Calculated properties

| formula | system | functional | remark | thermochemical threshold energy at 0 K [eV] |
|---|---|---|---|---|
| gas-phase dissociative electron attachment e⁻ + LaCl3(PMe3) → LaCl3⁻ + PMe3 | - | ωB97M-V//ωB97X-D3(BJ) | not checked against measurements | -0.13 |
| the gas-phase ion-pair formation e⁻ + SbH2(NiPr2) → SbH2⁻ + NiPr2⁺ (rearranged) + e⁻ | - | CCSD(T)//ωB97X-D3(BJ) | not checked against measurements | 5.34 |
| the gas-phase dissociative electron attachment e⁻ + SbH(NEtMe)2 → Sb(NEtMe)2 + H⁻ | - | ωB97M-V//ωB97X-D3(BJ) | not checked against measurements | 1.95 |
| gas-phase ion-pair formation e⁻ + MgCp(NEt2) → MgCp⁻ + NEt2⁺ (rearranged) + e⁻ | - | PBE0-D3(BJ)//ωB97X-D3(BJ) | not checked against measurements | 7.10 |
| ZrF<sub>3</sub>(C<sub>2</sub>H<sub>4</sub>) + F⁺ + 2e⁻ channel in the electron ionization of gas-phase ZrF<sub>4</sub>(C<sub>2</sub>H<sub>4</sub>) | - | CCSD(T)//ωB97X-D3(BJ) | not checked against measurements | 23.46 |
| gas-phase ion-pair formation e⁻ + AsH2(NMe2) → AsH2⁻ + NMe2⁺ (rearranged) + e⁻ | - | PBE0-D3(BJ)//ωB97X-D3(BJ) | not checked against measurements | 6.90 |
| gas-phase ion-pair formation e⁻ + La(NH2)(OiPr)2 → La(NH2)(OiPr)⁺ + OiPr⁻ + e⁻ | - | ωB97M-V//ωB97X-D3(BJ) | not checked against measurements | 7.76 |
| the gas-phase dissociative electron attachment e⁻ + BCl3(PMe3) → BCl2(PMe3) + Cl⁻ | - | CCSD(T)//ωB97X-D3(BJ) | not checked against measurements | 1.15 |
| gas-phase dissociative ionization e⁻ + MoO2(NH2)(iPr-amd) → MoO2(NH2) + iPr-amd⁺ (rearranged) + 2 e⁻ | iPr-amd: N,N'-diisopropylacetamidinato | ωB97M-V//ωB97X-D3(BJ) | not checked against measurements | 9.24 |
| gas-phase dissociative ionization e⁻ + ScH(iPr)2 → ScH(iPr)⁺ + iPr + 2 e⁻ | - | B2GP-PLYP-D3(BJ)//ωB97X-D3(BJ) | not checked against measurements | 8.32 |
| the gas-phase dissociative ionization e⁻ + Hf(allyl)(NMe2)3 → Hf(allyl)(NMe2)2⁺ + NMe2 + 2 e⁻ | - | r2SCAN-D4//ωB97X-D3(BJ) | not checked against measurements | 8.74 |
| gas-phase ion-pair formation e⁻ + SnCl3(hfac) → SnCl2(hfac)⁺ + Cl⁻ + e⁻ | hfac: hexafluoroacetylacetonato | r2SCAN-D4//ωB97X-D3(BJ) | not checked against measurements | 7.38 |
| dissociative electron attachment to gas-phase SeH(NiPr<sub>2</sub>) yielding Se(NiPr<sub>2</sub>)⁻ + H | - | CCSD(T)//ωB97X-D3(BJ) | not checked against measurements | 1.25 |
| the gas-phase dissociative ionization e⁻ + P(NH2)(OtBu)2 → P(OtBu)2 + NH2⁺ + 2 e⁻ | - | B2GP-PLYP-D3(BJ)//ωB97X-D3(BJ) | not checked against measurements | 14.59 |
| the gas-phase dissociative electron attachment e⁻ + PMe2(tBu) → PMe2 + tBu⁻ | - | r2SCAN-D4//ωB97X-D3(BJ) | not checked against measurements | 2.64 |
| gas-phase dissociative electron attachment e⁻ + AsCl2(OiPr) → AsCl2 + OiPr⁻ | - | B2GP-PLYP-D3(BJ)//ωB97X-D3(BJ) | not checked against measurements | 1.55 |